## initially bare Si(100), with buckled dimers (p(2×2)), then modified (added HBr: 6.8 per nm²), recoil ejection of SiHBr2 from the surface, kick along the outward normal to the group SiHBr2 as a whole, which has 1 Si-Si bond to the surface and whose Si lies 1.29 Å below the highest atom, 1.18 nm² cell at 0 K, one trajectory after a recoil of 3.642 eV
r²SCAN molecular dynamics results
magnetic moment summed over the atomic spheres of the SiHBr₂ at 27.19 fs: 0.00 μ_B
magnetic moment summed over the atomic spheres of the SiHBr₂ at 57.99 fs: 0.00 μ_B
magnetic moment summed over the atomic spheres of the SiHBr₂ at 95.39 fs: 0.00 μ_B
magnetic moment summed over the atomic spheres of the SiHBr₂ at 148.19 fs: 0.00 μ_B
magnetic moment summed over the atomic spheres of the SiHBr₂ at 297.79 fs: 0.49 μ_B